Simulation summary

formula; space group; case; functional; remark; result
Bi2Mn2Ba; I4/mmm; selenium replacing bismuth, 1 in 10; PBEsol+DMFT; not the ground state; "largest long-lived d-shell local moment in the paramagnetic state 3.944 Bohr magnetons; largest instantaneous d-shell magnetic moment 4.014 Bohr magnetons"
AlFe2Mo(110); Fm-3m; 4.1 Å film; PBEsol+DMFT; not the ground state; "largest long-lived d-shell local moment in the paramagnetic state 0.577 Bohr magnetons; largest instantaneous d-shell magnetic moment 1.889 Bohr magnetons; QP mass enhancement 1.640"
Al2Mn2YC; P4/mmm; nitrogen replacing carbon, 1 in 4; PBEsol+DMFT; -; "largest long-lived d-shell local moment in the paramagnetic state 1.289 Bohr magnetons; largest instantaneous d-shell magnetic moment 2.283 Bohr magnetons"
AlB2-type HfB2; P6/mmm; nickel replacing hafnium, 1 in 8; PBEsol+DMFT; -; "largest long-lived d-shell local moment in the paramagnetic state 0.124 Bohr magnetons; largest instantaneous d-shell magnetic moment 1.070 Bohr magnetons"
IrFe3; Fm-3m; neutral missing iridium atom, 32-atom cell; PBEsol+DMFT; -; "largest long-lived d-shell local moment in the paramagnetic state 2.518 Bohr magnetons; largest instantaneous d-shell magnetic moment 2.776 Bohr magnetons"
FeTaB4; P6/mmm; -; PBEsol+DMFT; -; "largest long-lived d-shell local moment in the paramagnetic state 0.222 Bohr magnetons; largest instantaneous d-shell magnetic moment 1.645 Bohr magnetons"
Ni3Si; Pm-3m; gold replacing silicon, 1 in 8; PBEsol+DMFT; -; "largest long-lived d-shell local moment in the paramagnetic state 0.110 Bohr magnetons; largest instantaneous d-shell magnetic moment 1.006 Bohr magnetons"
NiRhMg2Sb2(010); Ibam; 6.2 Å film; PBEsol+DMFT; -; "largest long-lived d-shell local moment in the paramagnetic state 0.170 Bohr magnetons; largest instantaneous d-shell magnetic moment 1.085 Bohr magnetons; QP mass enhancement 1.222"